Calculated properties

Q: What does HSE06 give for spinel Lu₂MnSe₄?
A: The calculated minimum vertical gap between the valence and conduction bands is 2.17 eV.

Q: What does Boltzmann equation in r2SCAN give for orthorhombic mercury zinc telluride HgZn₃Te₄ in Pmn2₁?
A: The r2SCAN BTE coherent share of κ_lat at 300 K is 4.00 %, the ratio of maximum to minimum directional lattice thermal conductivity at 300 K from the Boltzmann transport equation with the r2SCAN functional is 1.39, the lattice thermal conductivity along the least conductive direction at 300 K (r2SCAN) is 2.13 W/(m·K), the r2SCAN Boltzmann-equation mean phonon linewidth relative to frequency at 300 K is 1.60 % and the r2SCAN BTE lattice thermal conductivity at 300 K, averaged over x, y and z is 2.54 W/(m·K).

Task: estimate the GGA-PBEsol result for hexagonal scandium aluminum nitride Sc₃AlN₂ in P6₃/mmc.
Answer: mass density 3.69 g cm⁻³, energy above the lowest-energy combination of other phases 34 meV per atom and DOS(E_F) 0.37 per eV per atom

Task: estimate the r²SCAN result for tetragonal iron cobalt silicide Fe₃Co₄Si in I4/mmm.
Answer: mean interband contribution to Im ε between 800 and 2500 nm 18.9, mean absorption cross section per unit volume of a small sphere in water at wavelengths from 700 to 1350 nm 5.9 μm² per μm³ and mean absorption cross section per unit volume of a small sphere in water at wavelengths from 400 to 700 nm 12.8 μm² per μm³

Task: estimate the r2SCAN+rVV10 result for orthorhombic cadmium zinc selenide CdZn₂Se₃ in Imm2.
Answer: magnetization M 0.00 μB/atom

Q: What does r2SCAN+rVV10 give for the (301) surface of tetragonal gallium sulfide Ga₄S in I4/m (remark: perhaps lowered by a distortion)?
A: The γ_surf is 0.10 J/m^2.

Q: What does r²SCAN give for hexagonal intermetallic Sr₂Au₃In₄ in P6̄2m?
A: The width of the hyperbolic energy window is 0.00 eV, the chroma is 3, the CIELAB L* is 81, the a* (+ red, − green) is -1, the CIE b* is -2 and the lowest of the three principal plasma energies is 2.04 eV.

Task: estimate the r²SCAN result for MgHfO3 in R3c.
Answer: magnetization M 0.00 μB/atom

Q: What does r²SCAN give for ScAu2 in I4/mmm?
A: The compression modulus is 132 GPa.

Task: estimate the Meep, on r2SCAN result for orthorhombic calcium zinc silicide Ca₃ZnSi₂ in Pnma.
Answer: polarization extinction ratio (PER) of the wire grid at 248 nm 21.9 dB and transmission of the wire grid at 248 nm 44 %

Q: What does Boltzmann equation in r2SCAN, with Ni's mass set to 28 give for MgAgAs-type LuNiSb (temperature: 300, mass of: Ni, mass: 28.0)?
A: The orientation-averaged phonon thermal conductivity at 300 K from the Boltzmann transport equation using r²SCAN and a modified mass for one element is 18.91 W/(m·K), the largest principal value of the r2SCAN BTE lattice thermal conductivity tensor at 300 K with the mass of one element artificially altered is 18.91 W/(m·K), the minimum over directions of the lattice thermal conductivity κ_l at 300 K from r2SCAN Boltzmann transport with mass substitution on one element is 18.91 W/(m·K), the ratio of maximum to minimum directional lattice thermal conductivity at 300 K from the Boltzmann transport equation with r2SCAN and an altered atomic mass for one element is 1.00, the orientationally averaged lattice thermal conductivity κ_l at 300 K with monoisotopic elements and mass substitution on one species (Peierls–Boltzmann equation, r2SCAN) is 19.04 W/(m·K) and the mean fractional linewidth ⟨Γ/ω⟩ at T = 300 K from the phonon BTE (r2SCAN, one element assigned a different mass) is 0.64 %.

Task: estimate the r2SCAN+rVV10 result for orthorhombic Ge₄TeTh₅ in Immm.
Answer: atomic volume 28.8 Å³ per atom

Task: estimate the Boltzmann equation in r2SCAN+rVV10 result for HgGa4As4Se in Imm2 (temperature: 300).
Answer: r2SCAN BTE lattice thermal conductivity at 300 K, averaged over x, y and z 4.61 W/(m·K), smallest eigenvalue of the κ_L tensor at 300 K (r2SCAN-BTE) 2.60 W/(m·K), ratio of maximum to minimum directional lattice thermal conductivity at 300 K from the Boltzmann transport equation with the r2SCAN functional 2.57, r2SCAN Boltzmann-equation mean phonon linewidth relative to frequency at 300 K 1.21 % and r2SCAN BTE coherent share of κ_lat at 300 K 2.75 %

Task: estimate the r²SCAN result for monoclinic intermetallic Rh₆Zn₅Ga in C2/m.
Answer: modulus of rigidity 89 GPa and Young's modulus of elasticity 232 GPa

Q: What does r2SCAN's bands fitted to HSE06's (with spin-orbit coupling) give for orthorhombic Cd₄S₃Te in Pmn2₁?
A: The band gap used in the calculation (HSE06 with spin-orbit coupling) is 1.84 eV.

Task: estimate the r2SCAN+rVV10 result for tetragonal intermetallic Nd₂Ni₂In in P4/mbm.
Answer: principal plasma energy ratio ħω_p,mid/ħω_p,max 0.78, fraction of incident solar radiation absorbed by a flat surface 38 %, T_vis (daylight, 200 nm thick film) 0.00 %, plasmonic figure of merit −ε′/ε″ at 555 nm 0.17, reflectance at 555 nm 58 % and polarised reflectance contrast ΔR at 555 nm 2 points